First-principles data

We ran r2SCAN+rVV10 on monoclinic Y4SiTe2Se [P2/m] and found that its real dielectric function ε1(633 nm) is 4.9 and its imaginary dielectric function ε2(633 nm) is 7.9.

We ran r2SCAN on Hf2MoPt [Fm-3m] and found that its real dielectric function ε1(633 nm) is -1.5 and its imaginary dielectric function ε2(633 nm) is 25.

We ran r2SCAN on orthorhombic PtSr2LiN2 [Pmmm] and found that its real dielectric function ε1(633 nm) is 3.9 and its imaginary dielectric function ε2(633 nm) is 2.5.

We ran r2SCAN on hexagonal Ga3Pt2RuSc3 [P-62m] and found that its real dielectric function ε1(633 nm) is 4.6 and its imaginary dielectric function ε2(633 nm) is 15.